Calculated properties

Q: What does DFT-HSE06 give for YRh3B2 [No. 191] (at the r2SCAN equilibrium geometry)?
A: The mean Fermi velocity is 6.84 ×10⁵ m/s.

Q: What does B3LYP-D4/C-PCM give for the second transition state in the aqueous cleavage of the Si-N bond of Si(OH)3-NH2 (a cluster model of silicon nitride) by water (helped by acetic acid) (3 further explicit waters, etchant at 1 mol/L, associative path; at this point: Si-N breaks)?
A: The Si-N distance (bond to the leaving group) is 2.546 Å and the magnitude of the imaginary frequency is 81 cm-1.

Task: estimate the r2SCAN + Landauer transport result for O at the (11-22)[1-100] symmetric tilt boundary in hexagonal close-packed Ru (interstitial site, solute coverage 1.06 atoms/nm²) (remark: this method missed its lab check on pure metals' clean boundaries; may not be converged).
Answer: specific resistance added to the clean boundary's 0.075 fΩ m², specific resistance 0.467 fΩ m², mean electron reflection probability 44.0 % and Landauer conductance per area 0.9418 ×10¹⁵ S/m²

Q: What does HSE06-D3//r2SCAN+rVV10 give for HfCl4 on a Ge(100)-(2×1) slab whose dimers each hold one SH and one H, with all SH on the same side of the row (associative (non-dissociative) adsorption at 0.78 nm⁻²) (remark: not checked against measurements)?
A: The adsorption energy (negative if bound) is -1.11 eV.

Task: estimate the r2SCAN+rVV10 result for a surface O atom (bonded to H and Si, and to Hf of the adsorbate; 0.3 Å below the adsorbate-free surface's top heavy atom) beside intact adsorbed HfBr4 on dried a-SiO2 slab with a free OH coverage of 1.4 nm⁻² and strained Si exposed at the surface (surface coverage 0.69 nm⁻²) (remark: one small patch, and a learned potential made the glass; the surface is metastable, as it has a lower form; at best metastable, as a reacted form is lower).
Answer: bond length O-H 0.97 Å, bond length O-Si 1.68 Å and bond length O-Hf (to the adsorbate) 2.29 Å

Task: estimate the DFT-r2SCAN result for O_i defect in amorphous In-Ga-Zn oxide, cation ratio In:Ga:Zn = 1:3:6 (site forming a peroxide in charge state 0, one O bonded to Ga (1.88 Å) and Zn (2.04 Å), the other to Ga (1.99 Å) and Zn (2.00 Å), Fermi level at the CBM, relative to ½O2) (remark: a learned potential made the glass; not checked against measurements, and a related check on crystals missed; a single hole may be bound too weakly; one site in one model; a lower form of another sort isn't counted).
Answer: formation energy (charge -1) 0.32 eV

Task: estimate the ωB97M-V//PBE0-D3(BJ) result for the gas-phase reaction TiH(OiPr)3 → Ti(OiPr)2 + iPrOH (remark: not checked against measurements; unsure, as CCSD(T) disagrees).
Answer: reaction enthalpy at 298 K 265.7 kJ/mol, Gibbs energy of reaction at 298 K and 1 bar 208 kJ/mol, Gibbs energy of reaction at 500 K and 1 bar 165 kJ/mol and Gibbs energy of reaction at 700 K and 1 bar 123 kJ/mol

Q: What does DFT-HSE06 give for an O vacancy occupied by a single H atom in amorphous In-Ga-Zn-O (In:Ga:Zn = 4:2:3) (mean over 3 sites with 1 In + 1 Ga + 2 Zn around the site) (remark: a learned potential made the glass; not checked against measurements; the RPA puts such levels lower in energy; leaves out sites that trap nothing; some of its traps are shallow in r2SCAN, and may ionise in a larger cell)?
A: The transition level below conduction band (+1/-1) is -0.80 eV and the transition level below conduction band (+1/-1, after any downhill hop at each charge) is -0.85 eV.

Task: estimate the ωB97M-V/SMD//B3LYP-D4 with no outer waters result for the aqueous species HfF5(H2O)2⁻ (PBPY-7, singlet).
Answer: intrinsic atomic orbital charge on Hf 1.84 e, mean intrinsic atomic orbital charge per F ligand -0.63 e, mean intrinsic atomic orbital charge per water ligand 0.17 e and intrinsic atomic orbital charge on the most positive H 0.431 e

Task: estimate the detailed balance with unit sticking on optB88-vdW//rev-vdW-DF2 result for AlH2(Me-amd) adsorbed on the Ni(111) surface (Me-amd: N,N'-dimethylacetamidinate) (remark: the same calculation in rev-vdW-DF2 missed its lab check on binding energies; some starts fell apart, so it may be short-lived).
Answer: log10 of the desorption rate constant in s⁻¹ (200 °C) -1.9, log10 of the desorption rate constant in s⁻¹ (300 °C) 1.9 and log10 of the desorption rate constant in s⁻¹ (400 °C) 4.5

Q: What does HSE06 on r2SCAN geometries give for a Zn atom (bonded to 4 O; 3.86 Å from the defect) at an O vacancy holding one H (charge -1; as H on metal; the missing O was bonded to 2 In and 1 Zn; nearest metals Zn at 1.8 Å, In at 2.3 Å, In at 2.3 Å, Ga at 3.2 Å and Ga at 3.7 Å) in amorphous InGaZnO4 with a low mass density of 4.75 g cm⁻³ (remark: such values missed their lab check; a learned potential made the glass; metals trap two of the electrons, and in HSE06 such forms are almost never as stable as charge +1)?
A: The quadrupole coupling C_Q of ⁶⁷Zn is -19.9 MHz.

Task: estimate the r2SCAN on r2SCAN+rVV10 geometries result for wurtzite AlN with As replacing N at the 180° domain wall on (10-10) (IDB* (zigzag) domain wall, total defect charge q = 0, one per 185 Å² of wall area, no bowing or kinks during wall motion) (remark: not checked against measurements).
Answer: barrier for the wall to step through the defect (easier direction) 5.898 eV, barrier for the wall to step through the defect (harder direction) 5.965 eV, highest overall climb for the wall to pass the defect (easier direction) 6.066 eV, highest overall climb for the wall to pass the defect (harder direction) 6.105 eV and barrier for the same area of wall without the defect 6.017 eV

Q: What does transition-state theory with Eckart tunneling on ωB97M-V//ωB97X-D3(BJ) give for the gas-phase protolysis Si(CH3)3(N(CH3)2) + HCl → SiCl(CH3)3 + HN(CH3)2 (remark: this method missed its lab check on rates; overstated, as the saddle lies below the reactants)?
A: The log10 of the reaction probability per collision (100 °C, high-pressure limit) is -7.0, the log10 of the reaction probability per collision (200 °C, high-pressure limit) is -6.6, the log10 of the reaction probability per collision (300 °C, high-pressure limit) is -6.3 and the log10 of the reaction probability per collision (400 °C, high-pressure limit) is -6.1.

Q: What does PBEsol ΔSCF on r2SCAN+rVV10 geometries give for a C atom (bonded to 3 H and Si; one of 9 alike) of gaseous tris(trimethylsilyl)antimony (Sb(SiMe3)3) (isolated molecule) (remark: its lab check passed, but lacked some of these elements)?
A: The core-level C 1s binding energy (from the vacuum level, calibrated to one measured line) is 289.59 eV and the core-level C 1s binding-energy shift (relative to C bonded to 4 H in gaseous CH4) is -1.25 eV.

Q: What does HSE06 ΔSCF on r2SCAN geometries give for an O atom (neighbours Ga at 1.85 Å (which has 4 O), Zn at 1.94 Å (4 O), In at 2.06 Å (5 O)) in a-In–Ga–Zn–O with cation ratio In:Ga:Zn = 3:1:2 (pristine, quenched model 3) (remark: not checked against measurements; a learned potential made the glass)?
A: The core-level O 1s binding-energy shift (relative to its element's mean in the defect-free film) is 0.46 eV.

Q: What does DFT-r2SCAN give for an O atom (bonded to 2 Ga and 1 Zn; 3.25 Å from the defect) at interstitial H (charge -1; as a hydroxyl; nearest metals In at 2.6 Å, In at 2.6 Å, In at 3.2 Å, Ga at 3.3 Å and Zn at 3.7 Å) in amorphous In-Ga-Zn oxide (In:Ga:Zn = 3:1:1) (remark: such values missed their lab check; a learned potential made the glass; metals trap two of the electrons, and in HSE06 such forms are almost never as stable as charge +1)?
A: The quadrupole coupling C_Q of ¹⁷O is 4.73 MHz and the field-gradient asymmetry η is 0.88.

Task: estimate the ωB97M-V//r2SCAN+rVV10 result for Ti(NMe2)4 adsorbed on Si(100)-(2×1), with one F on each dimer atom (coverage 0.85 per nm², reacted: split into TiC6H18N3F (with F from the surface, unbound) and C2H6N (on Si), 1 Ti-N bond opened) (remark: not checked against measurements; other products may be lower).
Answer: reactive adsorption energy from the gas (negative if exothermic) -1.87 eV

Task: estimate the LC-ωPBE-D3(BJ)/SMD//B3LYP-D4 with no outer waters and a literature proton hydration energy result for the proton dissociation step [Fe(C3H4N2)(H2O)5]^2+ <=> [Fe(C3H4N2)(OH)(H2O)4]^+ + H^+ in water (ligand, in any protonation state: pyrazole) (remark: the same calculation in ωB97M-V/SMD missed its lab check; the method's mean absolute error on like measurements is 4.1 log units).
Answer: pKa at 25 °C 9.2

Task: estimate the DFT-r2SCAN result for Ge on the In site neighboring N on the O site in c-In2O3 (charge 0, on the In site with 6 O at 2.18 Å, atom: N with 1 Ge at 1.92 Å and 3 In at 2.15 to 2.20 Å, part of the defect).
Answer: Bader charge of N (ground state) -1.51 e

Q: What does HSE06 at r2SCAN's lattice give for B on Si's site in beta-Si3N4 [P63/m] (charge 0, Cs symmetry, local vibrational mode: the highest of 2, in a phonon gap) (remark: its lab check passed, but had no case like this)?
A: The harmonic wavenumber (84-site cell, one k-point) is 845 cm-1.

Task: estimate the optB88-vdW//rev-vdW-DF2 result for the reaction Ni(CH2CHCH2)Cp(g) + 5 Al(CH3)3(g) → NiAl3(s) + 2 AlCp(g) + 13/2 C2H2(g) + 16 H2(g) (remark: this method missed its lab check, putting depositions too far uphill).
Answer: electronic reaction energy 21.33 eV, reaction free energy with each gas at 1 bar (200 °C) 8.56 eV, reaction free energy with each gas at 1 bar (300 °C) 6.52 eV and reaction free energy with each gas at 1 bar (400 °C) 4.45 eV

Task: estimate the r2SCAN on r2SCAN+rVV10 geometries result for a C atom (bonded to 2 H, N and C; one of 2 alike) of intact adsorbed SiH3(NEt2) on a-Al2O3 with OH coverage of 7.2 nm⁻² (surface coverage 0.90 nm⁻²) (remark: one small patch, and a learned potential made the glass; the surface is metastable, as it has a lower form).
Answer: Bader charge of C (ground state) 0.33 e, Bader charge of C (with the core hole, counting its charge) -0.81 e, adsorbate's gain of Bader electrons with the core hole (which overstates the charge transfer) 0.10 and range of the initial-state C 1s shifts over the like atoms (highest less lowest) 0.10 eV

Task: estimate the CCSD(T)//ωB97X-D3(BJ) result for the dissociation of an isolated ZrF2(OH)2 molecule into ZrF(OH)2 and F⁻ upon capture of a free electron (remark: not checked against measurements).
Answer: thermochemical threshold energy at 0 K 3.38 eV

Q: What does RPBE give for H segregated at the Σ3 (112)[1-10] symmetric tilt grain boundary in fcc Cu (one solute per 0.63 nm² of boundary area) (remark: only its sign in r2SCAN was checked against measurements)?
A: The Rice-Wang change in the work of separation per solute atom (negative if embrittling) (solute at its most stable site on either fracture surface) is -0.63 eV.

Q: What does r2SCAN-D4//ωB97X-D3(BJ) give for the gas-phase reaction SiCl(CH3)3 + CH3OH → SiCl(CH3)2(OCH3) + CH4?
A: The reaction enthalpy at 298 K is -114.4 kJ/mol.

Task: estimate the B2GP-PLYP-D3(BJ)//ωB97X-D3(BJ) result for the gas-phase dissociative ionization e⁻ + MoEt → Mo⁺ + C2H5 + 2 e⁻ (remark: not checked against measurements).
Answer: thermochemical threshold energy at 0 K 8.89 eV

Q: What does DFT-r2SCAN give for SiGe (F-43m) with Sb on 3.7% of the Si sites (8.7×10²⁰ cm⁻³) (ordered alloy, periodic array of neutral dopants, at the undoped r2SCAN lattice, no spin-orbit coupling) (remark: not checked against measurements)?
A: The shift of the valence band edge on doping (aligned at the host's cores) is -0.047 eV, the spectral weight kept by the valence band edge is 99 %, the share of the valence band edge on Sb is 3.5 %, the shift of the conduction band edge on doping (aligned at the host's cores) is -0.061 eV, the spectral weight kept by the conduction band edge is 99 % and the share of the conduction band edge on Sb is 4.3 %.

Q: What does binary-encounter-Bethe (BEB) theory on Hartree-Fock orbitals with an ωB97M-V threshold give for gaseous Hf(SMe)4 (name: tetrakis(methanethiolato)hafnium) (remark: not checked against measurements; Hartree-Fock's electronic state may differ from DFT's)?
A: The total electron-impact ionization cross section at 70 eV is 30.1 Å², the total electron-impact ionization cross section at 100 eV is 28.6 Å², the total electron-impact ionization cross section at 200 eV is 21.8 Å², the total electron-impact ionization cross section at 500 eV is 12.4 Å² and the total electron-impact ionization cross section at 1000 eV is 7.46 Å².

Task: estimate the DFT-HSE06 result for Si on the N site in GaN (remark: an unsure finite-size correction; the host's gap may be too narrow; not checked against measurements).
Answer: transition level above valence band (+5/+3) 0.73 eV and transition level below conduction band (+5/+3) 2.48 eV

Task: estimate the HSEsol result for Co on the Si site in 4H-SiC (lowest-energy structure taken separately for each charge) (remark: the spin is unsure; not checked against measurements).
Answer: transition level above valence band (0/-1) 1.34 eV, pressure coefficient of the transition level's height above the valence band (0/-1) 16 meV/GPa and pressure coefficient of the transition level's depth below the conduction band (0/-1) -14 meV/GPa

Task: estimate the r2SCAN-D4/SMD//B3LYP-D4 result for rupture of the Si–O linkage of SiF3-OSi(OH)3 (a molecular model of SiO2) in water on attack by HO2⁻ (whose O–O linkage stays intact) (associative attack at 1 molar etchant, with 3 more water molecules included explicitly) (remark: this method missed its lab check; the change with temperature is unreliable).
Answer: log10 of the Eyring rate per bond in s⁻¹ (80 °C, 1 mol/L of etchant) 5.3

Task: estimate the r2SCAN-D4//ωB97X-D3(BJ) result for gaseous Sn(allyl)Me3 (name: (allyl)trimethyltin) (remark: not checked against measurements; the ion is at best metastable).
Answer: adiabatic electron affinity -0.20 eV and anion vertical detachment energy 0.84 eV